Relaxed structures from a DFT study of Mn on Zr's site at the prismatic ⟨a⟩ edge dislocation in Zr (P63/mmc)

They can include metastable forms and reference structures, such as a clean host or a free molecule. Learned potentials proposed many of the starting structures, and made any amorphous part.

The defect in the dipole's cell (MnZr647, net moment 3.8 μB), relaxed in PBEsol with the first 424 atoms held:
648
Lattice="42.8226 0 0 1.4974 33.2304 0 0 0 10.2462" pbc="T T T"
Zr 32.232 1.549 0.002
Zr 25.672 1.623 0.001
Zr 28.947 1.563 0.002
Zr 35.514 1.585 0.002
Zr 22.397 1.718 0.001
Zr 38.797 1.658 0.001
Zr 19.105 1.843 0.001
Zr 27.325 4.314 0.002
Zr 30.59 4.271 0.002
Zr 33.858 4.281 0.002
Zr 37.131 4.336 0.002
Zr 24.057 4.397 0.002
Zr 40.414 4.427 0.001
Zr 20.778 4.509 0.001
Zr 17.471 4.646 0.001
Zr 28.981 7.032 0.002
Zr 32.212 7.011 0.002
Zr 35.45 7.041 0.002
Zr 25.745 7.098 0.002
Zr 38.702 7.116 0.001
Zr 22.488 7.199 0.002
Zr 41.988 7.227 0.001
Zr 19.185 7.325 0.002
Zr 2.51 7.369 0
Zr 5.886 7.537 -0.001
Zr 15.815 7.493 0.002
Zr 9.193 7.571 0
Zr 12.492 7.559 0
Zr 27.467 9.833 0.002
Zr 30.615 9.784 0.002
Zr 33.768 9.786 0.002
Zr 36.917 9.84 0.002
Zr 24.33 9.92 0.002
Zr 40.05 9.937 0.001
Zr 21.213 10.041 0.002
Zr 43.151 10.082 0
Zr 18.153 10.219 0.001
Zr 3.355 10.304 0
Zr 6.324 10.525 0
Zr 15.158 10.459 0
Zr 9.267 10.57 -0.001
Zr 12.204 10.558 0.001
Zr 29.077 12.608 0.002
Zr 32.178 12.577 0.002
Zr 35.278 12.61 0.002
Zr 25.98 12.685 0.002
Zr 38.373 12.695 0.002
Zr 22.896 12.801 0.002
Zr 41.447 12.831 0.001
Zr 1.659 13.036 0
Zr 19.847 12.976 0.001
Zr 4.687 13.236 0
Zr 16.818 13.181 0.001
Zr 7.727 13.33 0
Zr 10.751 13.344 0
Zr 13.777 13.309 0.001
Zr 30.638 15.406 0.002
Zr 33.693 15.406 0.002
Zr 27.572 15.465 0.002
Zr 36.757 15.468 0.002
Zr 24.507 15.57 0.001
Zr 39.818 15.588 0.002
Zr 21.46 15.733 0.001
Zr 42.86 15.772 0.001
Zr 18.414 15.911 0.001
Zr 3.085 15.954 0
Zr 15.351 16.044 0
Zr 32.156 18.249 0.002
Zr 26.093 18.335 0.001
Zr 29.136 18.255 0.001
Zr 35.175 18.259 0.002
Zr 38.214 18.342 0.002
Zr 23.054 18.491 0.001
Zr 41.251 18.511 0.001
Zr 19.999 18.65 0.001
Zr 27.659 21.09 0.001
Zr 30.646 21.107 0.002
Zr 33.649 21.113 0.002
Zr 36.638 21.099 0.002
Zr 24.653 21.218 0.001
Zr 39.639 21.227 0.002
Zr 21.606 21.376 0
Zr 26.25 23.966 0.001
Zr 29.192 23.987 0.002
Zr 32.144 23.988 0.002
Zr 35.098 23.994 0.003
Zr 38.037 23.979 0.003
Zr 23.232 24.093 0
Zr 25.383 26.79 0
Zr 28.746 26.793 0
Zr 32.094 26.797 0.001
Zr 35.438 26.797 0.002
Zr 38.808 26.79 0.002
Zr 22.065 26.892 0
Zr 27.112 29.431 0.001
Zr 30.425 29.421 0.002
Zr 33.754 29.421 0.002
Zr 37.078 29.42 0.001
Zr 23.828 29.511 0.001
Zr 28.782 32.109 0.001
Zr 32.086 32.084 0.002
Zr 35.396 32.091 0.002
Zr 38.689 32.14 0.002
Zr 25.501 32.178 0.001
Zr 22.217 32.285 0.001
Zr 27.29 0.741 2.563
Zr 30.582 0.717 2.563
Zr 33.878 0.727 2.563
Zr 24.01 0.812 2.562
Zr 37.167 0.782 2.563
Zr 20.722 0.927 2.562
Zr 28.945 3.427 2.563
Zr 32.221 3.416 2.563
Zr 35.497 3.45 2.563
Zr 25.674 3.481 2.563
Zr 38.778 3.525 2.563
Zr 22.4 3.577 2.563
Zr 42.074 3.641 2.563
Zr 19.111 3.702 2.562
Zr 15.829 3.793 2.562
Zr 30.59 6.118 2.563
Zr 33.822 6.127 2.563
Zr 24.126 6.227 2.563
Zr 27.36 6.154 2.563
Zr 37.06 6.177 2.563
Zr 20.871 6.325 2.563
Zr 40.314 6.259 2.563
Zr 0.78 6.364 2.562
Zr 4.149 6.444 2.561
Zr 10.855 6.436 2.562
Zr 14.204 6.439 2.563
Zr 17.565 6.43 2.563
Zr 32.183 8.837 2.564
Zr 25.886 8.916 2.563
Zr 29.029 8.854 2.564
Zr 35.339 8.866 2.564
Zr 38.481 8.937 2.563
Zr 22.765 9.011 2.563
Zr 41.598 9.038 2.562
Zr 19.672 9.122 2.563
Zr 1.852 9.156 2.561
Zr 7.788 9.242 2.561
Zr 10.742 9.245 2.56
Zr 13.693 9.245 2.559
Zr 4.849 9.253 2.56
Zr 16.643 9.253 2.563
Zr 27.494 11.63 2.563
Zr 30.61 11.58 2.564
Zr 33.733 11.583 2.563
Zr 36.851 11.641 2.563
Zr 24.39 11.719 2.563
Zr 39.957 11.738 2.563
Zr 21.299 11.835 2.563
Zr 43.042 11.869 2.562
Zr 3.256 12.031 2.561
Zr 18.245 11.991 2.562
Zr 6.252 12.135 2.561
Zr 9.245 12.12 2.561
Zr 12.247 12.128 2.562
Zr 15.234 12.129 2.562
Zr 32.161 14.324 2.564
Zr 25.983 14.445 2.563
Zr 29.068 14.361 2.563
Zr 35.254 14.362 2.564
Zr 38.341 14.453 2.564
Zr 22.905 14.56 2.562
Zr 41.419 14.58 2.563
Zr 19.847 14.716 2.562
Zr 1.649 14.751 2.562
Zr 4.686 14.91 2.562
Zr 16.806 14.877 2.562
Zr 13.764 14.97 2.562
Zr 30.622 17.101 2.563
Zr 33.682 17.101 2.564
Zr 27.554 17.172 2.563
Zr 36.75 17.173 2.564
Zr 24.488 17.296 2.563
Zr 39.817 17.304 2.563
Zr 21.44 17.472 2.562
Zr 42.862 17.494 2.562
Zr 18.396 17.64 2.562
Zr 29.122 19.912 2.563
Zr 32.146 19.887 2.563
Zr 35.17 19.91 2.563
Zr 26.08 20.024 2.562
Zr 38.212 20.021 2.564
Zr 23.052 20.226 2.562
Zr 41.238 20.234 2.563
Zr 20.008 20.408 2.561
Zr 27.732 22.744 2.562
Zr 30.681 22.669 2.563
Zr 33.617 22.665 2.564
Zr 36.563 22.726 2.563
Zr 24.744 22.982 2.562
Zr 39.538 22.972 2.564
Zr 21.695 23.168 2.561
Zr 27.134 25.717 2.561
Zr 30.45 25.669 2.563
Zr 33.748 25.666 2.564
Zr 37.06 25.709 2.564
Zr 23.76 25.888 2.561
Zr 28.781 28.512 2.563
Zr 32.09 28.497 2.563
Zr 35.4 28.51 2.563
Zr 25.473 28.568 2.562
Zr 38.716 28.563 2.563
Zr 22.161 28.705 2.562
Zr 30.427 31.237 2.563
Zr 33.737 31.235 2.563
Zr 27.125 31.271 2.563
Zr 37.046 31.26 2.563
Zr 23.836 31.37 2.562
Zr 32.232 1.549 5.125
Zr 25.672 1.623 5.125
Zr 28.947 1.563 5.125
Zr 35.515 1.585 5.125
Zr 22.397 1.718 5.124
Zr 38.797 1.658 5.125
Zr 19.105 1.843 5.124
Zr 27.325 4.314 5.125
Zr 30.59 4.271 5.125
Zr 33.857 4.28 5.125
Zr 37.131 4.336 5.125
Zr 24.057 4.397 5.125
Zr 40.414 4.427 5.124
Zr 20.778 4.509 5.124
Zr 17.471 4.646 5.124
Zr 28.981 7.032 5.125
Zr 32.212 7.011 5.125
Zr 35.45 7.041 5.125
Zr 25.745 7.098 5.125
Zr 38.702 7.116 5.125
Zr 22.489 7.199 5.125
Zr 41.988 7.227 5.124
Zr 19.185 7.325 5.125
Zr 2.51 7.369 5.123
Zr 5.886 7.537 5.122
Zr 15.815 7.493 5.125
Zr 9.193 7.571 5.123
Zr 12.492 7.559 5.123
Zr 27.467 9.833 5.125
Zr 30.615 9.784 5.125
Zr 33.768 9.786 5.125
Zr 36.917 9.84 5.125
Zr 24.33 9.92 5.125
Zr 40.05 9.937 5.124
Zr 21.213 10.041 5.125
Zr 43.151 10.082 5.123
Zr 18.153 10.219 5.124
Zr 3.355 10.304 5.123
Zr 6.324 10.525 5.123
Zr 15.158 10.459 5.123
Zr 9.267 10.57 5.123
Zr 12.204 10.558 5.124
Zr 29.077 12.608 5.125
Zr 32.178 12.577 5.125
Zr 35.278 12.609 5.125
Zr 25.98 12.685 5.125
Zr 38.373 12.694 5.125
Zr 22.896 12.801 5.125
Zr 41.447 12.831 5.124
Zr 1.659 13.036 5.123
Zr 19.847 12.975 5.125
Zr 4.687 13.236 5.123
Zr 16.818 13.181 5.124
Zr 7.727 13.33 5.123
Zr 10.75 13.344 5.123
Zr 13.776 13.309 5.124
Zr 30.638 15.406 5.125
Zr 33.693 15.406 5.125
Zr 27.572 15.465 5.125
Zr 36.757 15.468 5.125
Zr 24.507 15.57 5.124
Zr 39.818 15.588 5.125
Zr 21.46 15.733 5.124
Zr 42.86 15.772 5.124
Zr 18.414 15.911 5.124
Zr 3.085 15.954 5.123
Zr 15.351 16.044 5.124
Zr 32.156 18.248 5.125
Zr 26.093 18.335 5.124
Zr 29.136 18.255 5.125
Zr 35.175 18.259 5.125
Zr 38.214 18.342 5.125
Zr 23.054 18.491 5.124
Zr 41.251 18.511 5.124
Zr 19.999 18.65 5.124
Zr 27.658 21.09 5.124
Zr 30.646 21.107 5.125
Zr 33.649 21.112 5.125
Zr 36.638 21.099 5.125
Zr 24.653 21.218 5.124
Zr 39.639 21.227 5.125
Zr 21.606 21.376 5.123
Zr 26.25 23.966 5.124
Zr 29.192 23.987 5.125
Zr 32.144 23.988 5.126
Zr 35.098 23.993 5.126
Zr 38.036 23.979 5.126
Zr 23.232 24.093 5.123
Zr 25.383 26.79 5.123
Zr 28.746 26.793 5.123
Zr 32.094 26.797 5.125
Zr 35.438 26.797 5.125
Zr 38.808 26.79 5.125
Zr 22.065 26.892 5.123
Zr 27.111 29.431 5.124
Zr 30.425 29.421 5.125
Zr 33.754 29.421 5.125
Zr 37.078 29.42 5.124
Zr 23.828 29.511 5.124
Zr 28.782 32.109 5.125
Zr 32.086 32.084 5.125
Zr 35.396 32.091 5.125
Zr 38.689 32.14 5.125
Zr 25.501 32.178 5.124
Zr 22.217 32.285 5.124
Zr 27.29 0.741 7.686
Zr 30.582 0.717 7.686
Zr 33.878 0.727 7.686
Zr 24.01 0.812 7.685
Zr 37.167 0.782 7.686
Zr 20.722 0.927 7.685
Zr 28.945 3.427 7.686
Zr 32.221 3.416 7.686
Zr 35.497 3.45 7.686
Zr 25.674 3.481 7.686
Zr 38.778 3.526 7.686
Zr 22.4 3.577 7.686
Zr 42.074 3.641 7.686
Zr 19.111 3.702 7.685
Zr 15.829 3.793 7.685
Zr 30.59 6.118 7.686
Zr 33.822 6.127 7.686
Zr 24.126 6.227 7.686
Zr 27.36 6.154 7.686
Zr 37.06 6.177 7.686
Zr 20.871 6.325 7.686
Zr 40.314 6.259 7.686
Zr 0.78 6.364 7.685
Zr 4.149 6.444 7.684
Zr 10.855 6.436 7.685
Zr 14.203 6.439 7.686
Zr 17.565 6.43 7.686
Zr 32.183 8.837 7.687
Zr 25.886 8.916 7.686
Zr 29.029 8.854 7.687
Zr 35.339 8.866 7.687
Zr 38.481 8.937 7.686
Zr 22.765 9.011 7.686
Zr 41.598 9.038 7.685
Zr 19.672 9.122 7.686
Zr 1.852 9.156 7.684
Zr 7.788 9.242 7.684
Zr 10.742 9.245 7.683
Zr 13.693 9.245 7.682
Zr 4.849 9.253 7.683
Zr 16.643 9.253 7.686
Zr 27.495 11.63 7.686
Zr 30.61 11.58 7.687
Zr 33.733 11.583 7.687
Zr 36.851 11.641 7.686
Zr 24.39 11.719 7.686
Zr 39.957 11.738 7.686
Zr 21.299 11.835 7.686
Zr 43.042 11.869 7.685
Zr 3.256 12.031 7.684
Zr 18.245 11.991 7.685
Zr 6.252 12.135 7.684
Zr 9.245 12.12 7.684
Zr 12.247 12.129 7.685
Zr 15.234 12.129 7.685
Zr 32.161 14.324 7.687
Zr 25.983 14.445 7.686
Zr 29.068 14.36 7.687
Zr 35.254 14.362 7.687
Zr 38.341 14.453 7.687
Zr 22.905 14.56 7.686
Zr 41.419 14.58 7.686
Zr 19.847 14.716 7.685
Zr 1.649 14.751 7.685
Zr 4.686 14.91 7.685
Zr 16.806 14.877 7.685
Zr 13.764 14.969 7.685
Zr 30.622 17.101 7.686
Zr 33.682 17.101 7.687
Zr 27.554 17.172 7.686
Zr 36.75 17.173 7.687
Zr 24.488 17.296 7.686
Zr 39.817 17.304 7.686
Zr 21.44 17.472 7.685
Zr 42.862 17.494 7.685
Zr 18.396 17.64 7.685
Zr 29.122 19.912 7.686
Zr 32.146 19.887 7.686
Zr 35.17 19.909 7.687
Zr 26.08 20.024 7.685
Zr 38.212 20.021 7.687
Zr 23.052 20.226 7.685
Zr 41.238 20.234 7.686
Zr 20.008 20.408 7.684
Zr 27.732 22.744 7.686
Zr 30.681 22.669 7.686
Zr 33.617 22.665 7.686
Zr 36.563 22.726 7.686
Zr 24.745 22.982 7.685
Zr 39.538 22.973 7.687
Zr 21.695 23.168 7.684
Zr 27.134 25.717 7.684
Zr 30.45 25.669 7.686
Zr 33.748 25.666 7.687
Zr 37.06 25.709 7.687
Zr 23.76 25.888 7.684
Zr 28.781 28.512 7.686
Zr 32.09 28.497 7.686
Zr 35.4 28.51 7.686
Zr 25.473 28.568 7.685
Zr 38.716 28.563 7.686
Zr 22.161 28.705 7.685
Zr 30.427 31.237 7.686
Zr 33.737 31.235 7.686
Zr 27.125 31.271 7.686
Zr 37.046 31.26 7.686
Zr 23.836 31.37 7.685
Zr 42.099 1.767 0.001
Zr 2.604 1.893 0.001
Zr 15.812 1.949 0.001
Zr 5.904 1.978 0.001
Zr 9.201 1.998 0
Zr 12.505 1.98 0
Zr 0.898 4.546 0.001
Zr 4.233 4.68 0
Zr 7.544 4.729 0
Zr 10.85 4.734 0
Zr 14.157 4.709 0.001
Zr 6.153 16.076 0.001
Zr 9.221 16.134 0
Zr 12.283 16.125 0
Zr 1.486 18.68 0
Zr 4.571 18.807 0
Zr 16.923 18.773 0.001
Zr 7.654 18.878 0
Zr 10.747 18.905 0
Zr 13.834 18.87 0
Zr 42.685 21.389 0.001
Zr 2.954 21.517 0.001
Zr 18.52 21.496 0
Zr 6.071 21.623 0.001
Zr 9.181 21.65 0.001
Zr 15.416 21.593 0
Zr 12.293 21.665 0
Zr 41.049 24.099 0.002
Zr 1.316 24.211 0.001
Zr 20.144 24.205 0
Zr 4.436 24.309 0.001
Zr 17.026 24.301 0
Zr 7.58 24.401 0.001
Zr 10.733 24.425 0.001
Zr 13.888 24.371 0
Zr 42.174 26.887 0.002
Zr 2.644 26.989 0.001
Zr 18.797 26.992 0
Zr 5.91 27.052 0.001
Zr 9.114 27.106 0.001
Zr 12.309 27.094 0.001
Zr 15.552 27.069 0.001
Zr 40.378 29.476 0.001
Zr 20.538 29.637 0.001
Zr 43.692 29.614 0.001
Zr 4.165 29.721 0.001
Zr 17.264 29.739 0.001
Zr 7.477 29.774 0.001
Zr 10.685 29.8 0.001
Zr 13.993 29.798 0.001
Zr 41.983 32.233 0.002
Zr 2.479 32.367 0.001
Zr 5.791 32.443 0.001
Zr 18.93 32.405 0.001
Zr 9.066 32.511 0.001
Zr 12.342 32.492 0.001
Zr 15.648 32.484 0.001
Zr 5.802 28.914 2.55
Zr 12.356 28.963 2.549
Zr 40.464 0.886 2.563
Zr 0.959 1.02 2.563
Zr 17.438 1.04 2.562
Zr 4.262 1.089 2.561
Zr 7.548 1.126 2.567
Zr 10.846 1.129 2.561
Zr 14.158 1.117 2.562
Zr 2.571 3.765 2.562
Zr 5.871 3.805 2.563
Zr 9.19 3.802 2.563
Zr 12.513 3.803 2.562
Zr 7.513 6.433 2.563
Zr 7.721 14.977 2.562
Zr 10.741 14.983 2.562
Zr 3.086 17.675 2.562
Zr 6.146 17.777 2.562
Zr 9.209 17.825 2.562
Zr 12.266 17.82 2.562
Zr 15.331 17.76 2.562
Zr 1.462 20.437 2.564
Zr 16.924 20.538 2.563
Zr 4.542 20.57 2.562
Zr 7.631 20.621 2.558
Zr 10.734 20.643 2.559
Zr 13.826 20.629 2.561
Zr 42.582 23.185 2.564
Zr 2.875 23.325 2.565
Zr 18.579 23.298 2.562
Zr 6.016 23.426 2.572
Zr 9.151 23.431 2.552
Zr 15.439 23.396 2.564
Zr 12.286 23.463 2.569
Zr 40.452 25.893 2.564
Zr 20.444 26.015 2.561
Zr 43.793 26.026 2.561
Zr 4.259 26.141 2.567
Zr 17.176 26.119 2.559
Zr 7.532 26.223 2.608
Zr 10.669 26.246 2.614
Zr 13.928 26.2 2.567
Zr 42.051 28.705 2.563
Zr 2.518 28.826 2.559
Zr 18.881 28.819 2.562
Zr 9.079 28.901 2.607
Zr 15.621 28.909 2.559
Zr 40.349 31.346 2.563
Zr 20.543 31.496 2.562
Zr 43.666 31.488 2.562
Zr 4.138 31.593 2.559
Zr 7.437 31.63 2.569
Zr 17.269 31.598 2.561
Zr 10.696 31.654 2.57
Zr 13.999 31.666 2.559
Zr 42.1 1.767 5.124
Zr 2.605 1.89 5.124
Zr 15.811 1.948 5.124
Zr 5.901 1.964 5.124
Zr 9.203 1.982 5.123
Zr 12.502 1.976 5.123
Zr 0.899 4.545 5.124
Zr 4.234 4.678 5.123
Zr 7.544 4.721 5.123
Zr 10.85 4.731 5.123
Zr 14.156 4.708 5.124
Zr 6.153 16.08 5.123
Zr 9.221 16.138 5.123
Zr 12.283 16.128 5.123
Zr 1.488 18.682 5.123
Zr 4.573 18.812 5.123
Zr 16.921 18.775 5.124
Zr 7.657 18.887 5.123
Zr 10.745 18.912 5.123
Zr 13.832 18.875 5.123
Zr 42.689 21.393 5.125
Zr 2.965 21.527 5.124
Zr 18.516 21.499 5.123
Zr 6.083 21.627 5.123
Zr 15.405 21.6 5.123
Zr 9.181 21.666 5.124
Zr 12.282 21.667 5.123
Zr 41.05 24.099 5.125
Zr 1.322 24.219 5.124
Zr 20.142 24.205 5.123
Zr 4.457 24.333 5.124
Zr 17.018 24.308 5.123
Zr 7.64 24.427 5.124
Zr 10.677 24.439 5.124
Zr 13.864 24.387 5.123
Zr 42.177 26.886 5.125
Zr 2.639 26.996 5.125
Zr 18.795 26.991 5.123
Zr 5.926 27.099 5.124
Mn 9.098 27.122 5.127
Zr 12.286 27.139 5.124
Zr 15.556 27.074 5.123
Zr 40.38 29.475 5.124
Zr 20.536 29.636 5.124
Zr 43.694 29.615 5.124
Zr 4.168 29.716 5.124
Zr 7.447 29.719 5.124
Zr 10.71 29.74 5.124
Zr 17.26 29.74 5.124
Zr 13.985 29.791 5.124
Zr 41.985 32.233 5.125
Zr 2.481 32.363 5.124
Zr 5.784 32.435 5.124
Zr 18.928 32.405 5.124
Zr 9.064 32.473 5.124
Zr 12.348 32.483 5.124
Zr 15.646 32.478 5.124
Zr 7.532 26.224 7.639
Zr 10.668 26.247 7.631
Zr 9.08 28.901 7.64
Zr 40.464 0.886 7.686
Zr 0.96 1.02 7.685
Zr 17.438 1.04 7.685
Zr 4.262 1.089 7.686
Zr 7.548 1.126 7.68
Zr 10.846 1.129 7.686
Zr 14.158 1.116 7.685
Zr 2.571 3.765 7.685
Zr 5.871 3.805 7.684
Zr 9.19 3.802 7.684
Zr 12.513 3.803 7.685
Zr 7.513 6.433 7.683
Zr 7.721 14.977 7.685
Zr 10.741 14.984 7.684
Zr 3.086 17.675 7.684
Zr 6.146 17.777 7.685
Zr 9.209 17.825 7.685
Zr 12.266 17.82 7.685
Zr 15.33 17.76 7.684
Zr 1.462 20.437 7.684
Zr 16.924 20.538 7.683
Zr 4.542 20.57 7.685
Zr 7.631 20.62 7.688
Zr 10.734 20.643 7.688
Zr 13.826 20.629 7.686
Zr 42.582 23.185 7.686
Zr 2.875 23.325 7.682
Zr 18.58 23.298 7.683
Zr 6.016 23.425 7.675
Zr 9.151 23.43 7.696
Zr 15.44 23.396 7.682
Zr 12.286 23.463 7.677
Zr 40.452 25.893 7.687
Zr 20.444 26.015 7.684
Zr 43.793 26.026 7.688
Zr 4.26 26.14 7.681
Zr 17.177 26.119 7.686
Zr 13.928 26.2 7.679
Zr 42.052 28.705 7.686
Zr 2.519 28.826 7.689
Zr 18.881 28.819 7.685
Zr 5.801 28.914 7.697
Zr 15.621 28.909 7.687
Zr 12.356 28.963 7.698
Zr 40.349 31.346 7.686
Zr 20.543 31.496 7.685
Zr 43.666 31.488 7.686
Zr 4.138 31.593 7.689
Zr 7.437 31.63 7.678
Zr 17.269 31.598 7.686
Zr 10.696 31.654 7.677
Zr 13.999 31.666 7.688

The defect in the perfect supercell (MnZr255, net moment 3.9 μB), relaxed in PBEsol with the first 38 atoms held:
256
Lattice="25.4644 0 0 12.7322 22.0528 0 0 0 10.2462" pbc="T T T"
Zr 12.732 1.838 0
Zr 12.732 7.351 0
Zr 11.141 10.108 0
Zr 14.324 10.108 0
Zr 19.098 12.864 0
Zr 31.83 12.864 0
Zr 23.873 15.621 0
Zr 27.056 15.621 0
Zr 25.464 18.377 0
Zr 12.732 3.676 2.562
Zr 12.732 9.189 2.562
Zr 7.958 11.945 2.562
Zr 17.507 11.945 2.562
Zr 22.281 14.702 2.562
Zr 25.464 14.702 2.562
Zr 28.648 14.702 2.562
Zr 23.873 17.459 2.562
Zr 27.056 17.459 2.562
Zr 25.464 20.215 2.562
Zr 12.732 1.838 5.123
Zr 12.732 7.351 5.123
Zr 11.141 10.108 5.123
Zr 14.324 10.108 5.123
Zr 19.098 12.864 5.123
Zr 31.83 12.864 5.123
Zr 23.873 15.621 5.123
Zr 27.056 15.621 5.123
Zr 25.464 18.377 5.123
Zr 12.732 3.676 7.685
Zr 12.732 9.189 7.685
Zr 7.958 11.945 7.685
Zr 17.507 11.945 7.685
Zr 22.281 14.702 7.685
Zr 25.464 14.702 7.685
Zr 28.648 14.702 7.685
Zr 23.873 17.459 7.685
Zr 27.056 17.459 7.685
Zr 25.464 20.215 7.685
Zr 6.343 1.843 0
Zr 9.537 1.838 0
Zr 15.929 1.839 0
Zr 19.123 1.845 0.001
Mn 25.465 1.838 0.001
Zr 3.12 1.868 0
Zr 22.349 1.87 0.001
Zr 23.879 4.524 0
Zr 27.05 4.522 0.002
Zr 4.764 4.588 0
Zr 7.952 4.595 0
Zr 11.139 4.593 0
Zr 14.326 4.593 0
Zr 17.514 4.597 0.001
Zr 20.702 4.589 0.001
Zr 6.364 7.346 0.001
Zr 19.102 7.346 0
Zr 22.289 7.328 0.001
Zr 25.465 7.319 0.001
Zr 28.641 7.327 0
Zr 9.547 7.35 0
Zr 15.917 7.351 0
Zr 7.955 10.107 0
Zr 17.51 10.107 0.001
Zr 20.697 10.097 0
Zr 23.875 10.096 0.001
Zr 27.055 10.096 0.001
Zr 30.233 10.096 0.001
Zr 9.549 12.867 0
Zr 12.733 12.867 0
Zr 15.917 12.867 0
Zr 22.283 12.861 0
Zr 25.465 12.861 0.001
Zr 28.647 12.861 0
Zr 11.146 15.626 0
Zr 14.322 15.626 0
Zr 17.501 15.632 0
Zr 20.688 15.623 0
Zr 30.243 15.624 0
Zr 33.43 15.632 0
Zr 12.734 18.392 0
Zr 15.899 18.396 0
Zr 19.089 18.385 0
Zr 22.278 18.379 0.001
Zr 28.652 18.38 0
Zr 31.842 18.386 0
Zr 35.032 18.395 0.001
Zr 20.679 21.139 0
Zr 23.87 21.135 0
Zr 27.06 21.136 0
Zr 30.252 21.14 0.001
Zr 14.265 21.176 -0.001
Zr 17.48 21.15 0
Zr 33.451 21.151 0
Zr 36.666 21.175 0.001
Zr 1.543 0.945 2.511
Zr 23.919 0.945 2.515
Zr 25.461 3.621 2.514
Zr 4.749 0.924 2.555
Zr 7.944 0.919 2.562
Zr 11.136 0.919 2.561
Zr 14.327 0.919 2.561
Zr 17.519 0.919 2.563
Zr 20.713 0.925 2.555
Zr 3.194 3.682 2.577
Zr 6.373 3.678 2.563
Zr 9.55 3.676 2.562
Zr 15.914 3.676 2.561
Zr 19.089 3.679 2.565
Zr 22.268 3.684 2.576
Zr 4.78 6.437 2.564
Zr 7.96 6.433 2.563
Zr 11.14 6.432 2.562
Zr 14.323 6.432 2.561
Zr 17.503 6.434 2.563
Zr 20.682 6.438 2.565
Zr 23.878 6.408 2.555
Zr 27.047 6.407 2.556
Zr 6.367 9.189 2.562
Zr 9.549 9.188 2.562
Zr 15.914 9.189 2.562
Zr 19.097 9.189 2.562
Zr 22.286 9.178 2.563
Zr 25.463 9.176 2.559
Zr 28.64 9.177 2.563
Zr 11.14 11.945 2.561
Zr 14.323 11.945 2.561
Zr 20.691 11.942 2.562
Zr 23.873 11.939 2.561
Zr 27.054 11.94 2.561
Zr 30.236 11.941 2.562
Zr 9.549 14.701 2.561
Zr 12.732 14.698 2.563
Zr 15.915 14.7 2.561
Zr 19.095 14.705 2.561
Zr 31.833 14.704 2.561
Zr 11.139 17.45 2.564
Zr 14.325 17.449 2.564
Zr 17.499 17.469 2.563
Zr 20.684 17.462 2.561
Zr 30.243 17.462 2.561
Zr 33.428 17.469 2.563
Zr 12.732 20.2 2.576
Zr 15.897 20.233 2.554
Zr 19.087 20.22 2.558
Zr 22.275 20.217 2.561
Zr 28.653 20.217 2.561
Zr 31.841 20.221 2.559
Zr 35.031 20.233 2.555
Zr 3.157 1.822 5.124
Zr 6.346 1.837 5.123
Zr 9.541 1.838 5.123
Zr 15.925 1.838 5.123
Zr 19.119 1.838 5.124
Zr 22.309 1.823 5.124
Zr 25.465 1.838 5.124
Zr 4.776 4.595 5.123
Zr 7.958 4.594 5.123
Zr 11.141 4.593 5.124
Zr 14.325 4.593 5.123
Zr 17.507 4.595 5.124
Zr 20.689 4.596 5.124
Zr 23.9 4.58 5.124
Zr 27.03 4.58 5.125
Zr 22.293 7.335 5.124
Zr 28.637 7.334 5.124
Zr 6.366 7.352 5.123
Zr 9.55 7.351 5.123
Zr 15.915 7.352 5.123
Zr 19.099 7.353 5.124
Zr 25.465 7.352 5.124
Zr 7.957 10.108 5.124
Zr 17.509 10.108 5.123
Zr 20.695 10.101 5.123
Zr 23.876 10.107 5.124
Zr 27.054 10.107 5.123
Zr 30.235 10.1 5.124
Zr 9.549 12.866 5.123
Zr 12.733 12.864 5.123
Zr 15.917 12.866 5.123
Zr 22.282 12.863 5.123
Zr 25.465 12.865 5.124
Zr 28.648 12.863 5.123
Zr 11.141 15.621 5.124
Zr 14.326 15.621 5.123
Zr 17.503 15.629 5.123
Zr 20.689 15.622 5.123
Zr 30.241 15.623 5.123
Zr 33.427 15.629 5.123
Zr 12.733 18.376 5.123
Zr 15.906 18.396 5.123
Zr 19.099 18.38 5.124
Zr 22.282 18.377 5.123
Zr 28.648 18.378 5.123
Zr 31.831 18.381 5.124
Zr 35.024 18.396 5.124
Zr 17.508 21.134 5.123
Zr 20.688 21.133 5.123
Zr 23.872 21.134 5.123
Zr 27.059 21.134 5.123
Zr 30.242 21.133 5.123
Zr 33.423 21.135 5.123
Zr 14.325 21.166 5.122
Zr 36.606 21.165 5.124
Zr 1.544 0.946 7.734
Zr 4.749 0.924 7.692
Zr 7.944 0.918 7.684
Zr 11.136 0.919 7.685
Zr 14.327 0.919 7.685
Zr 17.518 0.919 7.684
Zr 20.713 0.925 7.692
Zr 23.919 0.945 7.736
Zr 25.463 3.62 7.735
Zr 3.195 3.682 7.672
Zr 6.374 3.678 7.682
Zr 9.549 3.676 7.686
Zr 15.913 3.676 7.685
Zr 19.089 3.679 7.684
Zr 22.268 3.682 7.671
Zr 4.78 6.438 7.683
Zr 7.959 6.433 7.684
Zr 11.14 6.432 7.685
Zr 14.322 6.432 7.685
Zr 17.503 6.434 7.684
Zr 20.682 6.437 7.683
Zr 23.879 6.408 7.692
Zr 27.047 6.406 7.693
Zr 6.366 9.189 7.686
Zr 9.549 9.188 7.685
Zr 15.914 9.189 7.685
Zr 19.097 9.189 7.685
Zr 22.286 9.177 7.684
Zr 25.464 9.176 7.689
Zr 28.64 9.177 7.684
Zr 11.14 11.945 7.685
Zr 14.323 11.944 7.685
Zr 20.691 11.942 7.685
Zr 23.873 11.939 7.686
Zr 27.054 11.939 7.686
Zr 30.237 11.94 7.685
Zr 9.549 14.7 7.685
Zr 12.732 14.698 7.684
Zr 15.915 14.7 7.685
Zr 19.095 14.705 7.685
Zr 31.833 14.704 7.685
Zr 11.139 17.449 7.683
Zr 14.324 17.449 7.683
Zr 17.499 17.469 7.684
Zr 20.684 17.462 7.686
Zr 30.243 17.462 7.686
Zr 33.428 17.468 7.684
Zr 12.731 20.2 7.67
Zr 15.896 20.233 7.691
Zr 19.087 20.221 7.688
Zr 22.275 20.217 7.686
Zr 28.653 20.217 7.686
Zr 31.841 20.221 7.688
Zr 35.03 20.232 7.692
